First-principles data

Crystal  Case  Theory  Remark  IR band intensity per simulation cell (electric field along the surface normal) [km/mol]
low-cristobalite SiO2(101) (single-silanol coverage: 4.9 nm⁻²)  band of the torsion of OH bonded to Ge (mixed with the torsion of OH bonded to Si; the lower in wavenumber of 2 such; one mode per cell) at the reacting site after the step Ge-O-H* + Hf(NMe2)4 → Ge-O-Hf(NMe2)3* + HNMe2 (earlier: GeCl4 binds at O-H and loses Cl as HCl, then H2O replaces the grafted group's Cl with OH, releasing HCl (three times)), supercell cross-section 1.6 nm²  rev-vdW-DF2  not checked against measurements; the product may have lower forms; less sure, as it couples to atoms that were held  11